Calculated properties

Compound; Space group; System; Functional; Bulk modulus [GPa]
tetragonal SrMgAl3; #119; -; DFT (PBEsol); 51
cubic ScIr2Al; #225; constrained to the ScIr2Cd lattice; DFT-LDA; 144
trigonal CsYCdCl6; #149; -; MACE-MPA-0 (machine-learned potential); 9
orthorhombic CaGa; #62; -; HSE06 hybrid DFT; 38